First-principles data

| Formula | Case | Theory | Remark | Result |
|---|---|---|---|---|
| (0001)-oriented β-Si3N4 with 6.0 NH2 and 6.0 NH surface species per nm² | band of the antisymmetric N-H stretch of weakly hydrogen-bonded NH2 bonded to Si (5 modes per cell) at the reacting site after the step N-H* + MoCl5 → N-MoCl4* + HCl, 1.5 nm² cell | r2SCAN+rVV10 | the product may have lower forms | average length of the bonds undergoing the stretching vibration 1.010 Å; longitudinal Cartesian force constant between the bonded atoms 42.2 eV/Å²; hydrogen-bond length from H to Cl or N 2.48 Å |
| amorphous SiO2 with a surface OH density of 4.1 nm⁻² | band of the antisymmetric Si-O stretch of O bonded to two Si (mixed with the rock of CH3 bonded to N; one mode per cell) at the reacting site after the step O-H* + SiMe3(NMe2) → O-SiMe2(NMe2)* + CH4, 1.5 nm² cell | PBEsol | one small patch, and a learned potential made the glass; the product may have lower forms | average length of the bonds undergoing the stretching vibration 1.630 Å |
| H-terminated Si(100)-(2×1) (one H per dimer atom) | band of the Si-H stretch of SiH bonded to three Si (one mode per cell) at the reacting site after the step Si-H* + HfCp(NMe2)3 → Si-Hf(C5H5)(NMe2)2* + HNMe2, 1.2 nm² cell | r2SCAN+rVV10 | the product may have lower forms | average length of the bonds undergoing the stretching vibration 1.496 Å; longitudinal Cartesian force constant between the bonded atoms 15.7 eV/Å² |
| hydroxylated (-111)-oriented monoclinic ZrO2 surface with 4.5 × 10¹⁴ bridging OH/cm² | band of the O-H stretch of OH bonded to two Zr (the lower in wavenumber of 2 such; one mode per cell) at the reacting site after the step O-H* + MoO2Cl2 → O-MoO2Cl* + HCl, 1.3 nm² cell | PBEsol | the product may have lower forms | average length of the bonds undergoing the stretching vibration 0.975 Å |
| hydroxylated (001)-oriented monoclinic HfO2 surface with 7.6 × 10¹⁴ bridging OH/cm² | band of the symmetric Si-C stretch of CH3 bonded to Si (one mode per cell) at the reacting site after the step O-H* + SiMe3(NMe2) → O-SiMe3* + HNMe2, 1.1 nm² cell | PBEsol | the product may have lower forms | average length of the bonds undergoing the stretching vibration 1.872 Å |
| H-terminated Ge(100)-(2×1) (one H per dimer atom) | band of the C-H stretch of CH3 bonded to N (the higher in wavenumber of 2 such; 2 modes per cell) at the reacting site after the step Ge-H* + SiMe3(NMe2) → Ge-NMe2* + SiHMe3, 1.3 nm² cell | rev-vdW-DF2 | the product may have lower forms | average length of the bonds undergoing the stretching vibration 1.106 Å |
| hydrogen-terminated Si0.5Ge0.5(100) (2×1 reconstruction, one hydrogen atom at each end of every dimer) | band of the symmetric C-H stretch of CH3 bonded to Si (3 modes per cell) at the reacting site after the step Si-H* + SiMe3(NMe2) → Si-SiMe3* + HNMe2, 1.2 nm² cell | rev-vdW-DF2 | one random arrangement of the alloy; the product may have lower forms | average length of the bonds undergoing the stretching vibration 1.103 Å |
| hydroxylated α-Al2O3(0001) (15.3 bridging OH/nm²) | band of the O-H stretch of OH bonded to two Al (the higher in wavenumber of 2 such; 2 modes per cell) at the reacting site before the step O-H* + Hf(MeCp)2Me(OMe) → O-Hf(MeCp)2(OMe)* + CH4, 1.4 nm² cell | PBEsol | - | average length of the bonds undergoing the stretching vibration 0.968 Å |